Calculated properties

| crystal | symmetry | theory | result |
|---|---|---|---|
| monoclinic Sr4PtN | C2/c | r²SCAN | interband contribution to ε_2 at 0.5 eV 25; interband contribution to ε_2 at 0.75 eV 30; interband contribution to ε_2 at 1 eV 15; interband contribution to ε_2 at 1.25 eV 11; interband contribution to ε_2 at 1.5 eV 8.6; interband contribution to ε_2 at 2 eV 5.8 |
| tetragonal SrIrSn5 | P4/mmm | r²SCAN | interband contribution to ε_2 at 3 eV 17; interband contribution to ε_2 at 5 eV 6.6 |
| tetragonal ScTiZn2 | P4/mmm | r²SCAN | interband contribution to ε_2 at 0.5 eV 18; interband contribution to ε_2 at 0.75 eV 16; interband contribution to ε_2 at 1 eV 19; interband contribution to ε_2 at 1.25 eV 28; interband contribution to ε_2 at 1.5 eV 21; interband contribution to ε_2 at 2 eV 20 |
| tetragonal PdIn4 | P4/mmm | r²SCAN | interband contribution to ε_2 at 0.5 eV 91; interband contribution to ε_2 at 0.75 eV 53; interband contribution to ε_2 at 1 eV 27; interband contribution to ε_2 at 1.25 eV 23; interband contribution to ε_2 at 1.5 eV 25; interband contribution to ε_2 at 2 eV 16 |
| CaMg2Ni | Cmcm | r²SCAN | interband contribution to ε_2 at 0.5 eV 67; interband contribution to ε_2 at 0.75 eV 36; interband contribution to ε_2 at 1 eV 27; interband contribution to ε_2 at 1.25 eV 24; interband contribution to ε_2 at 1.5 eV 17; interband contribution to ε_2 at 2 eV 15 |
| orthorhombic V2Rh3Ir3 | Pmmm | r²SCAN | interband contribution to ε_2 at 0.5 eV 40; interband contribution to ε_2 at 0.75 eV 61; interband contribution to ε_2 at 1 eV 75; interband contribution to ε_2 at 1.25 eV 72; interband contribution to ε_2 at 1.5 eV 67; interband contribution to ε_2 at 2 eV 59 |
| monoclinic AuAsTe | Cm | r²SCAN+rVV10 | interband contribution to ε_2 at 3 eV 13; interband contribution to ε_2 at 5 eV 5.8 |
| orthorhombic YSc2PtGa3Ge2 | Amm2 | r²SCAN | interband contribution to ε_2 at 0.5 eV 54; interband contribution to ε_2 at 0.75 eV 19; interband contribution to ε_2 at 1 eV 18; interband contribution to ε_2 at 1.25 eV 21; interband contribution to ε_2 at 1.5 eV 21; interband contribution to ε_2 at 2 eV 21 |
| tetragonal Ba4Ag2N | I4/mmm | r²SCAN | interband contribution to ε_2 at 3 eV 7.1; interband contribution to ε_2 at 5 eV 3.3 |
| hexagonal LaHfSn3 | P63/mmc | r²SCAN | interband contribution to ε_2 at 3 eV 16; interband contribution to ε_2 at 5 eV 8.4 |
| tetragonal Ba4ZnGa | P4/mmm | r²SCAN+rVV10 | interband contribution to ε_2 at 3 eV 5.3; interband contribution to ε_2 at 5 eV 2.8 |
| orthorhombic TaGa2 | Cmcm | r²SCAN | interband contribution to ε_2 at 0.5 eV 26; interband contribution to ε_2 at 0.75 eV 24; interband contribution to ε_2 at 1 eV 20; interband contribution to ε_2 at 1.25 eV 21; interband contribution to ε_2 at 1.5 eV 18; interband contribution to ε_2 at 2 eV 20 |
| CrRh5Pd2 | I4/mmm | r²SCAN | interband contribution to ε_2 at 3 eV 17; interband contribution to ε_2 at 5 eV 4.4 |
| Hf2Ru5GaB2 | P4/mbm | r²SCAN | interband contribution to ε_2 at 0.5 eV 52; interband contribution to ε_2 at 0.75 eV 33; interband contribution to ε_2 at 1 eV 23; interband contribution to ε_2 at 1.25 eV 20; interband contribution to ε_2 at 1.5 eV 16; interband contribution to ε_2 at 2 eV 15 |
| rhombohedral Sc4PdZnAl2 | R-3m | r²SCAN | interband contribution to ε_2 at 3 eV 11; interband contribution to ε_2 at 5 eV 9.0 |
| rhombohedral LaRuPd2Al4 | R-3m | r²SCAN | interband contribution to ε_2 at 3 eV 9.7; interband contribution to ε_2 at 5 eV 8.2 |
| tetragonal CaAg4In4 | I4/m | r²SCAN | interband contribution to ε_2 at 3 eV 8.0; interband contribution to ε_2 at 5 eV 2.5 |
| hexagonal Hf3Ir2AuAl3 | P-62m | r²SCAN | interband contribution to ε_2 at 3 eV 16; interband contribution to ε_2 at 5 eV 10 |
| Gd3N2S | P-3m1 | r²SCAN | interband contribution to ε_2 at 0.5 eV 0.87; interband contribution to ε_2 at 0.75 eV 13; interband contribution to ε_2 at 1 eV 9.1; interband contribution to ε_2 at 1.25 eV 8.4; interband contribution to ε_2 at 1.5 eV 5.0; interband contribution to ε_2 at 2 eV 1.9 |
| cubic Mg2ZrPd | F-43m | r²SCAN | interband contribution to ε_2 at 3 eV 11; interband contribution to ε_2 at 5 eV 12 |
| orthorhombic Mg3In3Sn2 | Pmmm | r²SCAN | interband contribution to ε_2 at 3 eV 9.4; interband contribution to ε_2 at 5 eV 1.5 |
| HfTiFe2 | P4/mmm | r²SCAN | interband contribution to ε_2 at 0.5 eV 25; interband contribution to ε_2 at 0.75 eV 23; interband contribution to ε_2 at 1 eV 20; interband contribution to ε_2 at 1.25 eV 18; interband contribution to ε_2 at 1.5 eV 21; interband contribution to ε_2 at 2 eV 34 |
| ScZrPdCu | F-43m | r²SCAN | interband contribution to ε_2 at 0.5 eV 100; interband contribution to ε_2 at 0.75 eV 48; interband contribution to ε_2 at 1 eV 22; interband contribution to ε_2 at 1.25 eV 14; interband contribution to ε_2 at 1.5 eV 12; interband contribution to ε_2 at 2 eV 7.4 |
| rhombohedral CaPd4GaSn2 | R-3m | r²SCAN | interband contribution to ε_2 at 3 eV 7.1; interband contribution to ε_2 at 5 eV 5.9 |
| monoclinic Pd3Bi2Sb2 | C2/m | r²SCAN | interband contribution to ε_2 at 3 eV 11; interband contribution to ε_2 at 5 eV 7.9 |
| tetragonal MgZr2Pd9 | P4/mmm | r²SCAN | interband contribution to ε_2 at 0.5 eV 43; interband contribution to ε_2 at 0.75 eV 14; interband contribution to ε_2 at 1 eV 5.5; interband contribution to ε_2 at 1.25 eV 7.3; interband contribution to ε_2 at 1.5 eV 17; interband contribution to ε_2 at 2 eV 41 |
| Y4GeAs2S | P2/m | r²SCAN | interband contribution to ε_2 at 0.5 eV 18; interband contribution to ε_2 at 0.75 eV 17; interband contribution to ε_2 at 1 eV 13; interband contribution to ε_2 at 1.25 eV 11; interband contribution to ε_2 at 1.5 eV 10; interband contribution to ε_2 at 2 eV 8.9 |
| cubic Sc2CuAl | Fm-3m | r²SCAN | interband contribution to ε_2 at 0.5 eV 46; interband contribution to ε_2 at 0.75 eV 9.9; interband contribution to ε_2 at 1 eV 9.1; interband contribution to ε_2 at 1.25 eV 15; interband contribution to ε_2 at 1.5 eV 21; interband contribution to ε_2 at 2 eV 16 |
| cubic Ba3Pt4Zn4 | I-43m | r²SCAN | interband contribution to ε_2 at 3 eV 13; interband contribution to ε_2 at 5 eV 4.1 |
| Ba2Cu12Zn5 | R-3m | r²SCAN | interband contribution to ε_2 at 3 eV 7.4; interband contribution to ε_2 at 5 eV 4.9 |
| rhombohedral Mg4AgAu3 | R-3m | r²SCAN | interband contribution to ε_2 at 3 eV 2.8; interband contribution to ε_2 at 5 eV 2.9 |
| hexagonal Mg5Au4 | P63/mcm | r²SCAN | interband contribution to ε_2 at 3 eV 4.5; interband contribution to ε_2 at 5 eV 3.3 |